Hf₂KLaO₆ in #123 by GGA-PBE -> elastic constant C33 339.2 GPa, elastic constant C44 73.78 GPa, νH 0.265, polycrystalline longitudinal sound velocity 6.170 km s⁻¹, transverse sound velocity vt of the polycrystalline aggregate 3.490 km s⁻¹, elastic Debye temperature θD 477.9 K